Calculated properties

1. gas-phase insertion WH2Cp2 + SiHCl → WH(SiH2Cl)Cp2: ωB97X-D3(BJ) W···H separation in the product after cleavage of this bond 3.40 angstrom, Mayer bond order of the broken W-H bond in the product 0.00, new W–Si bond length in the product 2.48 angstrom, Mayer bond order of the product's new tungsten–silicon bond 0.95, new Si–H bond length in the product 1.49 angstrom, Mayer bond order of the product's new silicon–hydrogen bond 0.95